DFT results

We ran r²SCAN+rVV10 on ordered Mg0.25Hg0.75Te (space group Pmn2_1) and found that its distance between the nearest magnesium and tellurium atoms is 2.78 angstrom and its distance between the nearest mercury and tellurium atoms is 2.82 angstrom.

When BaW2O4(PO4)2 (space group P2_1/c) is calculated with r²SCAN, the distance between the nearest phosphorus and oxygen atoms is 1.53 angstrom, the distance between the nearest tungsten and oxygen atoms is 1.72 angstrom and the distance between the nearest barium and oxygen atoms is 2.65 angstrom.

When LaSc2Mg9 (space group R-3m) is calculated with r²SCAN, the Mg–Mg nearest-neighbor distance is 2.90 angstrom, the distance between the nearest scandium and magnesium atoms is 3.36 angstrom and the distance between the nearest lanthanum and magnesium atoms is 3.44 angstrom.

We ran r²SCAN on Mg2Zn3Si (space group R-3m) and found that its Zn–Zn nearest-neighbor distance is 2.55 angstrom, its distance between the nearest zinc and silicon atoms is 2.62 angstrom and its distance between the nearest magnesium and silicon atoms is 3.01 angstrom.

When Sc3Cu2Zn3 (space group P-62m) is calculated with r²SCAN, the distance between the nearest copper and zinc atoms is 2.63 angstrom and the distance between the nearest scandium and copper atoms is 2.70 angstrom.

We ran r²SCAN on La2Cu3Al (space group P6_3/mmc) and found that its distance between the nearest copper and aluminum atoms is 2.60 angstrom and its distance between the nearest lanthanum and copper atoms is 3.05 angstrom.

When LaCu4Zn (space group F-43m) is calculated with r²SCAN, the Cu–Cu nearest-neighbor distance is 2.50 angstrom, the distance between the nearest copper and zinc atoms is 2.99 angstrom and the distance between the nearest lanthanum and copper atoms is 3.00 angstrom.

When Hf3Mn2Al6 (space group Pmmn) is calculated with r²SCAN, the distance between the nearest manganese and aluminum atoms is 2.52 angstrom, the Al–Al nearest-neighbor distance is 2.58 angstrom and the distance between the nearest hafnium and aluminum atoms is 2.79 angstrom.

We ran r²SCAN on Ta2GeC (space group P6_3/mmc) and found that its distance between the nearest tantalum and carbon atoms is 2.21 angstrom and its distance between the nearest tantalum and germanium atoms is 2.69 angstrom.

When Sc2WC2 (space group C2/c) is calculated with r²SCAN, the distance between the nearest tungsten and carbon atoms is 2.02 angstrom and the distance between the nearest scandium and carbon atoms is 2.29 angstrom.

We ran r²SCAN on NiPt8Cu2 (space group C2/m) and found that its distance between the nearest platinum and copper atoms is 2.65 angstrom, its Pt–Pt nearest-neighbor distance is 2.67 angstrom and its distance between the nearest nickel and platinum atoms is 2.68 angstrom.

When Ca2W3O8 (space group Cm) is calculated with r²SCAN+U, the distance between the nearest tungsten and oxygen atoms is 1.99 angstrom and the distance between the nearest calcium and oxygen atoms is 2.20 angstrom.

We ran r²SCAN on Ti4Nb2In (space group C2/m) and found that its Nb–Nb nearest-neighbor distance is 2.82 angstrom, its distance between the nearest titanium and niobium atoms is 2.83 angstrom, its Ti–Ti nearest-neighbor distance is 2.84 angstrom and its In–In nearest-neighbor distance is 2.87 angstrom.

When Y3PdPt2In2Sn (space group Amm2) is calculated with r²SCAN, the distance between the nearest palladium and tin atoms is 2.73 angstrom, the distance between the nearest palladium and indium atoms is 2.77 angstrom, the distance between the nearest platinum and tin atoms is 2.87 angstrom and the distance between the nearest yttrium and platinum atoms is 2.99 angstrom.

We ran r²SCAN+rVV10 on Y2H2Br3Cl (space group P3m1) and found that its distance between the nearest yttrium and hydrogen atoms is 2.19 angstrom, its distance between the nearest yttrium and chlorine atoms is 2.79 angstrom, its distance between the nearest hydrogen and bromine atoms is 2.90 angstrom and its distance between the nearest yttrium and bromine atoms is 2.91 angstrom.

When NaPb2BiCl8 (space group P2/m) is calculated with r²SCAN+rVV10, the distance between the nearest bismuth and chlorine atoms is 2.71 angstrom, the distance between the nearest sodium and chlorine atoms is 2.78 angstrom and the distance between the nearest lead and chlorine atoms is 2.79 angstrom.

When LaIr2SnSb (space group P4/nmm) is calculated with r²SCAN, the distance between the nearest iridium and antimony atoms is 2.61 angstrom, the distance between the nearest iridium and tin atoms is 2.62 angstrom and the distance between the nearest lanthanum and tin atoms is 3.47 angstrom.

When K2Pa(PO4)2 (space group P-3) is calculated with r²SCAN, the distance between the nearest phosphorus and oxygen atoms is 1.51 angstrom, the distance between the nearest protactinium and oxygen atoms is 2.28 angstrom and the distance between the nearest potassium and oxygen atoms is 2.61 angstrom.

When Sr4Th3UN8 (space group R-3m) is calculated with r²SCAN, the distance between the nearest uranium and nitrogen atoms is 2.36 angstrom, the distance between the nearest thorium and nitrogen atoms is 2.47 angstrom and the distance between the nearest strontium and nitrogen atoms is 2.74 angstrom.

We ran r²SCAN on MgNb2Se4 (space group C2/m) and found that its distance between the nearest niobium and selenium atoms is 2.59 angstrom and its distance between the nearest magnesium and selenium atoms is 2.67 angstrom.

When La2PdAu3Zn4 (space group P-4m2) is calculated with r²SCAN, the distance between the nearest gold and zinc atoms is 2.53 angstrom, the distance between the nearest palladium and zinc atoms is 2.55 angstrom and the distance between the nearest lanthanum and palladium atoms is 3.35 angstrom.

When BaLaAuTe2Se (space group Cmcm) is calculated with r²SCAN+rVV10, the distance between the nearest gold and selenium atoms is 2.74 angstrom, the distance between the nearest gold and tellurium atoms is 2.76 angstrom, the distance between the nearest lanthanum and selenium atoms is 3.01 angstrom and the distance between the nearest barium and selenium atoms is 3.28 angstrom.

When Sr3Ni4P4 (space group Immm) is calculated with r²SCAN, the distance between the nearest nickel and phosphorus atoms is 2.25 angstrom, the distance between the nearest strontium and phosphorus atoms is 3.04 angstrom and the distance between the nearest strontium and nickel atoms is 3.05 angstrom.

We ran r²SCAN on NpPd2Si2 (space group I4/mmm) and found that its Si–Si nearest-neighbor distance is 2.34 angstrom, its distance between the nearest palladium and silicon atoms is 2.48 angstrom and its distance between the nearest neptunium and silicon atoms is 3.17 angstrom.